Computed values

At the PW91 level, Cu3InO2 (space group R-3m) ((0001) biaxial strain, ε = +2.4%) shows a DOS near EF (about ±0.2 eV) of 0.035 states/eV per atom, a total energy per atom referenced to zero strain of 2.892 meV/atom and a mean in-plane normal stress in the tension-positive convention of 1.214 GPa.